DFT results

According to DFT (r2SCAN), a Ga atom (neighbours O at 1.86, 1.90, 1.95 and 1.99 Å; H at 1.72 Å; nearest metal Ga at 3.00 Å; 1.72 Å from the defect) at an O vacancy holding two H (charge +2; as one H on metal and a hydroxyl; the missing O was bonded to 2 In and 2 Ga; nearest metals Ga at 1.8 Å, In at 2.0 Å, Ga at 2.4 Å, In at 2.6 Å and In at 3.7 Å) in amorphous InGaZnO4 generated with a cooling rate of 270 K/ps (remark: not checked against measurements; a learned potential made the glass; without the cell's charged background, about 0.2 eV higher per unit of positive charge; with the core hole its sign may differ) has a Ga 1s binding energy shift in the initial-state approximation, relative to the Ga mean in the pristine film of 0.59 eV and an initial-state Ga 1s core-level binding energy shift relative to the same atom in the defect-free structure of 0.52 eV.